Calculated properties

When trigonal Sr$_{3}$MnSb$_{2}$O$_{9}$ (space group P$\bar{3}$m1, #164) is calculated with HSE, the calculated VBM–CBM gap is 0.60 eV.
When C30H30Gd2N2O16 (space group P-1) is calculated with r2SCAN+rVV10, the spin splitting between the valence band edges is 0.03 eV and the fully spin-polarised energy range at the bottom of the conduction band is 0.02 eV.
When orthorhombic TaNb$_{12}$Ir$_{3}$ (space group Pmmm, #47) is calculated with r²SCAN, the formation energy from the elements is -0.37 eV/atom.
We ran r²SCAN on SrCaAgGa (space group Amm2) and found that its 44 component of the elastic stiffness tensor in Voigt notation is 13.6 GPa, its 55 component of the elastic stiffness tensor in Voigt notation is 16.8 GPa and its 66 component of the elastic stiffness tensor in Voigt notation is 17.6 GPa.
We ran r2SCAN+rVV10 on monoclinic NbIrSe$_{4}$ (space group Cm, #8) and found that its average atomic basin volume of iridium from Bader analysis is 16.7 Å^3, its average atomic basin volume of niobium from Bader analysis is 12.7 Å^3 and its average atomic basin volume of selenium from Bader analysis is 25.5 Å^3.
When orthorhombic Ni$_{2}$Pt (space group Pnma, #62) is calculated with r²SCAN, the N(E$_{F}$) including spin-orbit coupling is 1.15 per eV per atom and the cohesive energy with SOC is 4.85 eV/atom.
When skutterudite SrCo$_{4}$Sb$_{12}$ is calculated with r²SCAN, the site-resolved magnetic moment (Sr) is 0.03 μ_B and the site-resolved magnetic moment (Co) is 0.59 μ_B.
We ran r²SCAN on monoclinic CsAu(N$_{3}$)$_{4}$ (space group C2/c, #15) and found that its electron DOS mass m$_{de}$ is 5.4 mₑ, its 300 K effective density of conduction-band states N$_{C}$ is 3.2e+20 per cm³, its energy offset of the second conduction band from the first is 0.00 eV, its hole effective mass is 14 mₑ, its m$_{dh}$* is 12 mₑ and its effective density of states for holes at room temperature is 1.1e+21 per cm³.
When Ba2Pt3Zn5 (space group Ibam) is calculated with r²SCAN, the formation energy from the elements is -0.59 eV/atom.
We ran r²SCAN on hexagonal Ir$_{6}$In$_{5}$B$_{2}$ (space group P$\bar{6}$2m, #189) and found that its formation energy from the elements is -0.27 eV/atom.
When monoclinic Tl$_{2}$CdUBr$_{8}$ (space group P2/m, #10) is calculated with r2SCAN+U, the magnetic moment per atom is 0.17 μB/atom.
When orthorhombic Na$_{3}$SrEu$_{2}$Sb$_{2}$As (space group Amm2, #38) is calculated with r2SCAN+U, the Weiss constant θ is -17 K.
When orthorhombic ZnNpO$_{4}$ (space group Cmmm, #65) is calculated with r²SCAN, the electron effective mass along c is 1.6 mₑ, the a-axis electron effective mass is 7.4 mₑ and the conduction-band effective mass along b is 12 mₑ.
When rhombohedral BiMgCo$_{3}$O$_{8}$ (space group R$\bar{3}$m, #166) is calculated with r2SCAN+U, the incompressibility is 131 GPa.
When monoclinic Ga$_{6}$SnTe$_{10}$ (space group C2, #5) is calculated with r2SCAN+rVV10, the conduction-band effective mass along b is 0.29 mₑ, the electron effective mass along an axis tilted 6 degrees from [101] is 0.49 mₑ and the electron effective mass along an axis tilted 25 degrees from [10$\bar{1}$] is 1.2 mₑ.
We ran r²SCAN on tetragonal MnCu$_{3}$ (space group I4/mmm, #139) and found that its average atomic basin volume of manganese from Bader analysis is 11.2 Å^3 and its average atomic basin volume of copper from Bader analysis is 12.6 Å^3.
We ran r2SCAN+rVV10 on rhombohedral Ba$_{3}$MnThS$_{6}$ (space group R$\bar{3}$c, #167) and found that its occupation n_5p per Ba atom is 6.0, its normalized first moment of the occupied Ba 5p projected density of states about the VBM is -12.60 eV, its occupation n_3d per Mn atom is 5.3, its normalized first moment of the occupied Mn 3d projected density of states about the VBM is -2.63 eV, its occupation n_6d per Th atom is 2.4 and its occupation n_5f per Th atom is 0.7.
We ran r2SCAN+rVV10 on Ta2NbTe2S4 (space group P3m1) and found that its magnitude of m$_{s}$(Ta) with SOC is 0.26 μ_B, its magnitude of m$_{s}$(Nb) with SOC is 0.35 μ_B and its total spin magnetic moment with spin-orbit coupling is 0.35 μB per formula unit.
We ran r2SCAN+U on cubic Ra$_{6}$PuO$_{8}$ (space group Fm$\bar{3}$m, #225) and found that its μ_0M_s is 0.13 T.
When CuInTiS4 (space group Imma) is calculated with r²SCAN, the formation energy from the elements is -0.98 eV/atom.
When monoclinic CsTlTiTe$_{3}$ (space group C2/c, #15) is calculated with r2SCAN+rVV10, the calculated VBM–CBM gap is 0.64 eV.
We ran r²SCAN on orthorhombic Zn$_{2}$Ga$_{8}$Al$_{3}$ (space group Cmmm, #65) and found that its C$_{abs}$/V of a small sphere in water (400–700 nm) is 4.9 μm²/μm³ and its C$_{abs}$/V of a small sphere in water (700–1350 nm) is 1.4 μm²/μm³.
When Ba2GaSn6 (space group Fm-3m) is calculated with r²SCAN, the formation energy from the elements is -0.35 eV/atom.
We ran r2SCAN+rVV10 on C3H8NO6PZn (space group P21/c) and found that its zz component of the N electric-field-gradient tensor in its principal axis system is 2.04 ×10²¹ V/m², its N quadrupolar asymmetry parameter η$_{Q}$ is 0.37, its absolute value of the nuclear quadrupole coupling constant of nitrogen is 1.01 MHz, its highest NQR transition frequency for N is 0.851 MHz, its zz component of the Zn electric-field-gradient tensor in its principal axis system is -3.48 ×10²¹ V/m² and its Zn quadrupolar asymmetry parameter η$_{Q}$ is 0.17.
We ran r²SCAN on monoclinic Y$_{8}$Cu$_{3}$Si$_{3}$S$_{21}$ (space group P2$_{1}$, #4) and found that its calculated direct gap E$_{g}$^dir is 0.29 eV.
When monoclinic La$_{6}$InBi$_{2}$Te$_{3}$ (space group C2/m, #12) is calculated with r2SCAN+rVV10, the 46 component of the elastic stiffness tensor in Voigt notation is -9.8 GPa.
When hexagonal KBiZn$_{4}$O$_{7}$ (space group P6$_{3}$mc, #186) is calculated with r²SCAN, the m$_{h}$* (ab plane) is 2.1 mₑ and the hole effective mass along c is 13 mₑ.
We ran r²SCAN on monoclinic PdAu (space group P2/m, #10) and found that its average atomic basin volume of palladium from Bader analysis is 15.1 Å^3 and its average atomic basin volume of gold from Bader analysis is 17.3 Å^3.
When InGeF3 (space group Cm) is calculated with r2SCAN+rVV10, the effective mass of electrons is 0.94 mₑ.
When CaPt2Al (space group P63/mmc) is calculated with r²SCAN, the Im ε$_{inter}$ at ħω = 3 eV is 7.1 and the Im ε$_{inter}$ at ħω = 5 eV is 4.8.
When orthorhombic SrPdCu$_{2}$ (space group Pmmn, #59) is calculated with r²SCAN, the N(E$_{F}$) is 0.33 per eV per atom.
When tetragonal YBiO$_{2}$I$_{2}$ (space group P4mm, #99) is calculated with r2SCAN+rVV10, the E(VB) − E(VB−1) is 0.43 eV.